DFT results

Ba2Au3P (Pmm2) | r²SCAN | ρ × λ (worst axis): 48.9 ×10⁻¹⁶ Ω m²
Hf3Po2 (I4/mmm) | r2SCAN+rVV10 | ρ × λ (worst axis): 108 ×10⁻¹⁶ Ω m²
MgPd9Sb2 (P4/mmm) | r²SCAN | ρ × λ (worst axis): 43.7 ×10⁻¹⁶ Ω m²
Cu5Sb2 (Ibam) | r²SCAN | ρ × λ (worst axis): 15.8 ×10⁻¹⁶ Ω m²